First-principles data

Q: What does DFT (r2SCAN) give for Mg₄Zn₈S₁₁N [Cm]?
A: The unit-cell edge length a is 10.73 Å, the unit-cell parameter b is 7.630 Å and the c-axis length is 11.54 Å.

Q: What does r²SCAN+SOC give for the (112̄0) In₂Al₂N₃P surface [P3m1] (8.5 Å film)?
A: The CBM depth below vacuum is 4.11 eV.

Task: estimate the hybrid DFT (HSE06) result for the (10-10) surface of Ca2PdAl3 [P63/mmc] (9.7 Å film).
Answer: electronic DOS in a window of about ±0.2 eV centered on the Fermi energy 0.380 states/eV per atom

Q: What does DFT (r2SCAN) give for the (110) surface of MgAu5Cu4 [P4/mmm] (9.0 Å film)?
A: The E_surf is 1.03 J/m².

Q: What does hybrid DFT (HSE06) give for a Ni dopant on a Pd site (4-fold site) in Sc₂IrPd₃Si₄ [C222] (1 in 9)?
A: The electronic DOS in a window of about ±0.4 eV centered on the Fermi energy is 0.326 states/eV per atom.

Q: What does DFT (r2SCAN) give for Cd₄ZnSe₄S [P1]?
A: The V/N is 26.8 Å^3/atom.

Task: estimate the DFT-PBEsol result for a Pt dopant on an Al site (site 4 of 5) in titanium trialuminide [I4/mmm] (4.17% Pt).
Answer: electronic DOS in a window of about ±0.4 eV centered on the Fermi energy 0.468 states/eV per atom

Task: estimate the DFT-PBEsol result for a (001) thin film of Sc₄TiSb₅ (about 14 Å thick ({100} on the underlying cubic axes), with La for the outermost Sc).
Answer: electronic DOS in a window of about ±0.2 eV centered on the Fermi energy 0.450 states/eV per atom

Task: estimate the vdW-DF3-opt2 result for a neutral Zn vacancy in VRu₂Zn [P4/mmm] (32-atom cell).
Answer: electronic DOS in a window of about ±0.4 eV centered on the Fermi energy 0.799 states/eV per atom

Task: estimate the DFT-PBEsol result for LaSn [Cmcm].
Answer: V/N 30.9 Å^3/atom

Task: estimate the DFT-PBEsol result for a neutral Te vacancy (site 2 of 3) in ordered CdSe₀.₂₅Te₀.₇₅ [Pc] (32-atom cell).
Answer: average outward displacement of the defect's nearest neighbors -0.352 Å and maximum host-atom displacement Δr_max 1.020 Å

Q: What does DFT (LDA) give for Mg₂MnI₃Br₃ [P1]?
A: The maximum atom-resolved spin moment is 4.231 Bohr magnetons.

Task: estimate the PET-OMat-S (machine-learned potential) result for BaSn₂Te₃ [C2/c].
Answer: E_f -0.75 eV atom⁻¹

Q: What does hybrid DFT (HSE06) give for a N dopant on a P site in In₆PAs₂Sb₃ [P3m1] (1 in 4) (remark: doubtful: it includes the strain energy of another functional's geometry)?
A: The energy of substitution is 2.43 eV.

Q: What does DFT (r2SCAN) give for the (100) surface of MnPt7Ge2 [I4/mmm] (7.9 Å film)?
A: The computed energy band gap is 0.00 eV.

Q: What does DFT-PBEsol give for the (110) ScZrRuCo surface [P4mm] (4.5 Å film)?
A: The mean NN distance is 2.499 Å, the geometric slab thickness excluding atomic radii is 2.319 Å and the minimum atomic pair distance r_min is 2.451 Å.

Q: What does DFT (r2SCAN) give for Ga5AlP4Sb2 [Pmm2]?
A: The unit-cell edge length a is 4.015 Å, the unit-cell parameter b is 12.06 Å and the c-axis length is 5.674 Å.

Q: What does hybrid DFT (HSE06) give for MgZnIn4O8 [R3m]?
A: The unit-cell edge length a is 6.338 Å and the c-axis length is 15.19 Å.

Q: What does DFT (r2SCAN) give for ordered ScSn₂.₅Ge₀.₅ [Amm2]?
A: The ρ_calc is 6.429 g/cm^3, the mean NN distance is 2.898 Å, the unit-cell edge length a is 5.772 Å, the unit-cell parameter b is 5.996 Å, the c-axis length is 11.29 Å and the average distance between Ge and its 12 nearest neighbours is 3.393 Å.

Q: What does vdW-DF-C09 give for an Y dopant on an Ag site in L12 Pt₃Ag (12.5% Y)?
A: The electronic DOS in a window of about ±0.4 eV centered on the Fermi energy is 0.886 states/eV per atom.

Task: estimate the DFT-PBEsol result for the (101̄0) Sc₂S surface [P6₃/mmc] (14.8 Å film).
Answer: E_surf 1.38 J/m²

Q: What does HLE16 give for Ba₃NiO₄ [R3̄c]?
A: The maximum atom-resolved spin moment is 1.240 Bohr magnetons.

Task: estimate the DFT (LDA) result for a Lu dopant on an Y site in MgYCu [P6̄2m] (11.1% Lu).
Answer: electronic DOS in a window of about ±0.4 eV centered on the Fermi energy 0.859 states/eV per atom

Q: What does HSE12s give for Sc2Pd5Au5 [C2/m]?
A: The electronic DOS in a window of about ±0.4 eV centered on the Fermi energy is 0.248 states/eV per atom.

Q: What does r²SCAN+D3(BJ) give for a Sb dopant on a Si site in Ba₂CuSi₂O₇ [P4̄2₁m] (1 in 8)?
A: The energy of substitution is 6.23 eV.

Q: What does PBEsol+DMFT give for Cs₂NbBr₂I₄ [I4/mmm]?
A: The long-time d-shell moment in the paramagnet (maximum over sites) is 0.982 Bohr magnetons and the maximum instantaneous local moment of a d shell is 1.719 Bohr magnetons.

Task: estimate the DFT-PBEsol result for a Sb dopant on a Sn site in Ti₃Sn [Pm3̄m] (1 in 8).
Answer: electronic DOS in a window of about ±0.4 eV centered on the Fermi energy 1.461 states/eV per atom

Q: What does DFT (LDA) give for Ga3BN2P2 [P3m1]?
A: The electronic DOS in a window of about ±0.4 eV centered on the Fermi energy is 0.059 states/eV per atom.

Q: What does PET-MAD-S 1.6 (machine-learned potential) give for the (101) ordered IrIn₀.₂Al₀.₈ surface [P4/mmm] (8.8 Å film)?
A: The E_surf is 2.62 J/m².

Task: estimate the DFT (r2SCAN) result for a Sn dopant on a Zr site (17-fold site) in Zr₅Ga₃O [P6₃/mcm] (1 in 20).
Answer: unit-cell edge length a 8.080 Å, c-axis length 5.733 Å, doped-site bond distance d_avg, averaged over the 2 nearest neighbours 2.773 Å and atomic volume change ΔΩ/Ω0 0.646 %

Q: What does HSEsol give for the (101̄0) Ca₂CdO₃ surface [P3̄m1] (8.8 Å film)?
A: The computed energy band gap is 1.80 eV.

Task: estimate the hybrid DFT (HSE06) result for a (110) film of Sc2Au3Ag (about 12 Å thick).
Answer: work function φ 4.22 eV